Computed values

At the HSE06@PBE level, CdGaInO₄ (Imma, no. 74) shows a calculated smallest direct gap of 2.417 eV.
According to r2SCAN, SrPbCl4 (R-3m) (+4.5% uniaxial strain along [11-20], other dimensions held) has a calculated smallest direct gap of 4.605 eV.
At the r2SCAN0 level, CaO₃Ti (R3m, no. 160) shows a calculated smallest direct gap of 5.677 eV. Experimentally, CaO3Ti (orthorhombic perovskite, Pnma) has a smallest direct gap of 3.5 eV (Gamma-Gamma, approximate).
According to PBEsol, ScAl2BN4 (P3m1) (on the lattice of GaAl2BN4) has a calculated smallest direct gap of 2.257 eV.